DFT results

Q: What does r²SCAN give for CuNiS$_{2}$ (space group Cmc2$_{1}$)?
A: The shear modulus μ is 23.2 GPa, the tensile modulus is 64.0 GPa, the Poisson's ratio σ is 0.38, the mass per unit volume is 4.73 g/cm3, the bulk modulus of elasticity is 87.7 GPa and the Ranganathan–Ostoja-Starzewski anisotropy index is 5.8.